crystal & system & theory & remark & (0/+) charge transition level above the VBM [eV] & (0/+) charge transition level below the CBM [eV] \\
\hline
α-quartz-type aluminum phosphate & Li interstitial & r²SCAN with HSE06 band edges & further charges may be stable & 5.95 & 1.76 \\